Computed values

With r2SCAN+U, we obtain for BCaMnO4 (Pnma) a manganese 3d occupation number per atom of 4.9, a Mn 3d-band center vs. VBM (occupied states) of -3.68 eV, a boron 2p occupation number per atom of 1.0, a B 2p-band center vs. VBM (occupied states) of -5.61 eV, an oxygen 2p occupation number per atom of 5.1 and an O 2p-band center vs. VBM (occupied states) of -3.76 eV.
With DFT (r2SCAN), we obtain for BeNbSi (Pnma) a formation energy from the elements of -0.5 eV/atom.
With DFT (r2SCAN), we obtain for Cu8O3P8Y6 (C222) a formation energy from the elements of -1.4 eV/atom.
Calculations on CuHoPb (P6_3/mmc) with DFT (r2SCAN) yield a DOS at E_F with SOC of 0.33 per eV per atom.